Computed values

compound  space group  functional  bulk modulus [GPa]
CsBa7Ta4Nb4O24  P4mm  DFT-r2SCAN  187
Mg₆(NO₃)(OH)₇F₄  P2₁  r2SCAN+rVV10  46
SrCaNb₂O₆  Pmn2₁  DFT-r2SCAN  178
Rb₂NaIn₃Te₆  P-3m1  r2SCAN+rVV10  33
TlCuCd2Sb2Se6  I-42m  DFT-r2SCAN  25
Zn₇CoTe₈  F-43m  r2SCAN+rVV10  52
AgCuRh₂O₄  R-3m  r2SCAN+U  171
Dy11Mn12C18  I-43m  DFT-r2SCAN  155
InGe₂As  Pmn2₁  r2SCAN+rVV10  63
Pd₃Ga₂O₉  C2/m  DFT-r2SCAN  58
SbNOF6  P1  r2SCAN+rVV10  20
Cs₃MnO₃  P-1  r2SCAN+U  30